{"formula": "orthorhombic La₂InGaSe₅", "sg": "No. 36", "xc": "HSE06", "calculated minimum direct band gap [eV]": 1.00, "calculated fundamental gap including spin–orbit effects [eV]": 0.90}